Crystal & Symmetry & System & Method & WF [eV] & expt. \\
\hline
L10 CoNi(110) slab & - & t$_{film}$ = 6.9 Å & GGA-PBEsol & 4.83 & - \\
Zr$_{3}$PtPd$_{2}$Zn$_{3}$(10$\bar{1}$0) slab & No. 189 & t$_{film}$ = 12.3 Å & GGA-PBEsol & 3.98 & - \\
fluorite-type nickel disilicide(311) slab & - & t$_{film}$ = 14.6 Å & r2SCAN+rVV10 & 5.02 & NiSi2 (Fm-3m): work function 5.03 eV \\
YbCdSn(10$\bar{1}$0) slab & No. 189 & t$_{film}$ = 12.9 Å & GGA-PBEsol & 3.45 & - \\